Task: estimate the PBE result for the (11-20) surface of RuRh (R-3m, rhombohedral) (8.0 Å thin film).
Answer: work function 4.38 eV

Q: What does r2SCAN0 give for a substitutional S impurity at the Cl site (next to 1 Li) in Cs2LiInCl4 (P4mm, tetragonal) (1/16 substitution)?
A: The calculated gap between filled and empty levels is 2.775 eV, the net spin moment of the cell is 1 μB and the largest spin moment on one atom is 0.520 μB.

Task: estimate the PBE result for neutral Si on the Ge site in ordered TiSi0.5Ge0.5 (P2/m, monoclinic) (24-atom supercell, referenced to the pure elements).
Answer: defect formation energy -0.12 eV

Q: What does PBEsol give for a (100) film of TiAl4 (about 11 Å thick ({210} on the underlying cubic axes), with Ag for the outermost Al)?
A: The density of states within about 0.2 eV of the Fermi level is 0.590 states/eV per atom.

Task: estimate the PBEsol+D3(BJ) result for Ga2AlPAs2 (Cm) (remark: doubtful: it includes the strain energy of another functional's geometry).
Answer: energy of formation -0.32 eV per atom

Q: What does PBE give for the (11-20) surface of Sc2TaNbN4 (P-6m2) (6.2 Å film)?
A: The surface energy is 2.72 J/m².

Task: estimate the r2SCAN+D3(BJ)-ATM result for the (0 1 0) surface of ScCu3In2O6 (C2/m, monoclinic) (4.9 Å thin film).
Answer: electron affinity 3.62 eV

Q: What does r²SCAN give for the (1 1 0) surface of TiCoBi (F-43m, cubic) (10.5 Å thin film)?
A: The surface energy is 1.55 J/m².

Experiment gives MgO (Fm-3m) an ionisation energy of 6.7 eV (MIES).
Q: What does PBE give for the (11-20) surface of h-MgO (7.0 Å thin film)?
A: The ionization potential is 5.31 eV.

Q: What does LDA give for Sn2SeS3 (R-3m) (remark: doubtful: it includes the strain energy of another functional's geometry)?
A: The energy of mixing from SnS2 and SnSe2 in the Fd-3m structure is 1.141 meV/atom.

Task: estimate the PBEsol result for SnGe2N4 (P2_1/m, monoclinic) (remark: doubtful).
Answer: hole mass (harmonic mean over directions) 5.601 m_e

Q: What does r²SCAN give for a neutral N vacancy in GaScN2 (P-4m2) (32-atom cell)?
A: The largest spin moment on one atom is 0.060 μB.

Q: What does PBE+D3(BJ) give for the (0 1 0) surface of Ga2AlP3 (Imm2, orthorhombic) (5.8 Å thin film) (remark: doubtful: it includes the strain energy of another functional's geometry)?
A: The surface energy is 1.03 J/m².

Task: estimate the optB88-vdW result for the (10-10) surface of GaVC2 (P6_3mc, hexagonal) (14.3 Å thin film) (remark: doubtful: it includes the strain energy of another functional's geometry).
Answer: surface energy 1.88 J/m²

Task: estimate the r²SCAN result for the (0 1 0) surface of ordered Ba0.5Sr0.5Rh2Ge2 (C2/m, monoclinic) (8.4 Å thin film) (remark: doubtful: it includes the strain energy of another functional's geometry).
Answer: surface energy 1.24 J/m²

Q: What does r²SCAN give for the (1 0 0) surface of Ni2Cu5 (C2/m, monoclinic) (8.2 Å thin film)?
A: The density of states within about 0.2 eV of the Fermi level is 0.629 states/eV per atom.

Task: estimate the PBE result for ordered Si0.5Ge0.25Sn0.25 (Pm, monoclinic) (+1.5% in-plane biaxial strain, (010)-oriented (hexagonal parent {11-20})).
Answer: lattice constant a 7.239 Å, lattice constant b 4.088 Å and lattice constant c 7.274 Å

Experimentally, Pd (Fm-3m) has a work function of 5 eV (photoelectric).
Task: estimate the r²SCAN result for the (0001) surface of hcp Pd (6.8 Å thin film).
Answer: work function 5.29 eV

Q: What does PW91 give for TiVO4 (Cm, monoclinic) (remark: doubtful: it includes the strain energy of another functional's geometry)?
A: The energy of mixing from VO2 and TiO2 in the C2/m structure is 20.38 meV/atom.

Task: estimate the MACE-MPA-0 (machine-learned potential) result for a neutral Sr vacancy in cubic SrTiO3 (Pm-3m) (40-atom cell, from the pure elements).
Answer: defect formation energy 7.68 eV

Q: What does PBEsol give for a substitutional Ge impurity at the N site (site 2 of 4) in YScAl4N6 (Cm, monoclinic) (1/18 substitution)?
A: The substitution energy is 6.54 eV.

Q: What does r²SCAN give for the (11-20) surface of ordered Mg0.2Cd0.4Zn0.4Te (R3m, rhombohedral) (8.9 Å thin film)?
A: The mean distance to the nearest neighbour is 2.679 Å, the distance between the film's outermost nuclei is 7.541 Å and the shortest distance between two atoms is 2.587 Å.

Q: What does PBE+D3(BJ) give for a 2D sheet of WSSe (R3m, rhombohedral) (4 monolayers) (remark: doubtful)?
A: The work function is 5.57 eV.

Q: What does PBEsol give for a substitutional Bi impurity at the Se site in K2CdSe2O6 (R-3m, rhombohedral) (1/8 substitution)?
A: The net spin moment of the cell is 1 μB and the largest spin moment on one atom is 0.142 μB.